Computed values

With transition-state theory on r2SCAN+rVV10, we obtain for tricarbonyl(trimethylenemethane)ruthenium adsorbed on a full inhibitor layer of HCOOH (bound by HCOOH → CHO2* + ½ H2; 7.6 per nm²) on clean Ru(0001) (1.57 nm² cell, gas at 10 Pa) (remark: not checked against measurements; with estimated vibrations) a log10 of the equilibrium fractional coverage by the intact molecule, ignoring reactions (250 °C) of -8.6. Calculations on SiH<sub>2</sub>Cl<sub>2</sub> on a-Al<sub>2</sub>O<sub>3</sub> with 7.2 F per nm² (coverage 0.90 per nm², intact) with r2SCAN+rVV10 (remark: one small patch, and a learned potential made the glass; the surface is metastable, as it has a lower form) yield a shortest bond from adsorbate Cl to surface Al of 2.52 Å, a largest change in Si-Cl bond length on adsorption of 0.093 Å and a largest change in Si-H bond length on adsorption of -0.012 Å. Calculations on an O atom (neighbours Ga at 1.87 Å (which has 4 O), Ga at 2.05 Å (5 O), In at 2.10 Å (5 O)) in amorphous ternary oxide containing indium and gallium in a mole ratio of 3 to 1 (defect-free, quenched sample 2, 1 eV broadening, energy scale calibrated to ZnO's measured peak) with r2SCAN with half a core hole (remark: not checked against measurements; a learned potential made the glass) yield a peak cross-section of the O K-edge absorption (1st of 3 peaks) of 1.20 Mb, a peak cross-section of the O K-edge absorption (2nd of 3 peaks) of 0.99 Mb and a peak cross-section of the O K-edge absorption (3rd of 3 peaks) of 0.49 Mb. Calculations on the reaction ScCp2Cl* → Sc(cyclo[CCHCHCHCH])CpCl* + H* on Al/Sc-terminated Al3Sc(111) with optB88-vdW//rev-vdW-DF2 (remark: this method puts whole depositions too far uphill) yield a reaction energy (each species adsorbed separately) of -0.83 eV. Calculations on a Zn atom (bonded to 4 O; 3.79 Å from the defect) at an O vacancy (charge 0; the missing O was bonded to 1 In and 2 Ga; nearest metals In at 1.4 Å, Ga at 2.0 Å, Ga at 2.5 Å, Zn at 3.5 Å and Ga at 3.5 Å) in amorphous phase of In-Ga-Zn-O with 2:3:1 cation stoichiometry with r²SCAN (remark: such values missed their lab check; a learned potential made the glass) yield a quadrupole coupling C_Q of ⁶⁷Zn of 17.3 MHz and a field-gradient asymmetry η of 0.41. Calculations on the etch step (*N)3Si(NH2) + HF(g) + H2O(g) → (*N)2SiF(NH2) + *NH + H2O(g) (HF breaking the Si-N back bond, with H2O as the proton's relay) on amorphous Si3N4 with 4.3 NH2 and 4.3 NH per nm² (at the Si that starts bonded to N at 1.72, N at 1.75, N at 1.77 and N at 1.77 Å, whose 1.77 Å bond breaks, 1.16 nm² cell) with rev-vdW-DF2//r2SCAN+rVV10 (remark: not checked against measurements; one patch of a glass that a learned potential made; one site of one small amorphous model; the surface is metastable, as it has a lower form) yield a co-adsorption energy of both molecules before reaction (negative if bound) of -1.32 eV. Calculations on the gas-phase ion-pair formation e⁻ + Ga(OMe) → Ga⁺ + OCH3⁻ + e⁻ with ωB97M-V//ωB97X-D3(BJ) (remark: not checked against measurements) yield a thermochemical threshold energy at 0 K of 8.47 eV. Calculations on the aqueous equilibrium [Fe(H2O)6]³⁺ + C10H12N2O8⁴⁻ ⇌ [Fe(C10H12N2O8)(H2O)]⁻ + 5 H2O (ligand, in any protonation state: ethylenediaminetetraacetate) with PBE0-D3(BJ)/SMD//B3LYP-D4 with 12 explicit outer waters (remark: the same calculation in ωB97M-V/SMD missed its lab check; the method's mean absolute error on like measurements is 2.2 log units; a ligand is largely a radical, so the oxidation state is only formal) yield a log10 of the binding constant at 25 °C of 45.4. With r2SCAN+rVV10, we obtain for the etch step (*O)SiF3 + PF5(g) → *OPF4 + SiF4(g) (PF5 breaking the last Si-O back bond; once the site has reacted with 1 HF) on α-quartz SiO<sub>2</sub>(0001) with a silanol number of 9.7 OH/nm² (all geminal) (1.44 nm² cell) (remark: the saddle covers only part of the step) a zero-point correction to the activation barrier (from the adsorbed state) of 0.02 eV and a zero-point correction to the transition-state energy (relative to the separated reactants) of 0.05 eV. Calculations on an O atom (neighbours Zn at 1.88 Å (which has 3 O), Zn at 1.98 Å (4 O), Zn at 2.05 Å (4 O), Zn at 2.12 Å (4 O); 2.34 Å from the defect) at an O vacancy (charge +2; the missing O was bonded to 2 In and 2 Zn; nearest metals Zn at 2.2 Å, In at 2.3 Å, In at 2.4 Å, Zn at 2.5 Å and Zn at 3.4 Å) in amorphous-phase InGaZnO<sub>4</sub> (1 eV broadening, energy scale calibrated to ZnO's measured peak) with r2SCAN with a full core hole (remark: such values missed their lab check; a learned potential made the glass) yield an onset of the O K-edge absorption (where the cross-section reaches 0.25 Mb) of 531.78 eV, a centroid of the O K-edge absorption (over 528 to 548 eV) of 538.34 eV, a peak energy of the O K-edge absorption (1st of 3 peaks) of 534.3 eV, a peak energy of the O K-edge absorption (2nd of 3 peaks) of 537.0 eV and a peak energy of the O K-edge absorption (3rd of 3 peaks) of 542.4 eV. With transition-state theory on r2SCAN+rVV10, we obtain for the reaction Cl* + H* → HCl(g) (recombinative desorption; both atoms leave one Si atom) with both atoms from the first of two neighbouring top atoms that aren't dimerised (SiH-Cl and GeH-H) on otherwise H-passivated Si(001)-2×1 surface (2.36 nm² cell) (remark: this method missed its lab check on barriers) a log10 of the rate constant of crossing the barrier in s⁻¹ (400 °C) of -5.7, a log10 of the rate constant of crossing the barrier in s⁻¹ (600 °C) of -1.2, a log10 of the rate constant of crossing the barrier in s⁻¹ (800 °C) of 1.7 and a log10 of the rate constant of crossing the barrier in s⁻¹ (1000 °C) of 3.6. Calculations on a boron interstitial in monoclinic HfO<sub>2</sub> (charge +2, spin 1/2, about C1 symmetry, nucleus: Hf with 7 O at 2.01 to 2.32 Å, 4.5 Å from the atom with the most spin) with HSE (remark: this charge is never the stable one; the isotropic part lacks core polarization) yield an isotropic ¹⁷⁷Hf hyperfine coupling a of 24.9 MHz and an axial ¹⁷⁷Hf hyperfine coupling b (A∥ = a + 2b) of 1.07 MHz.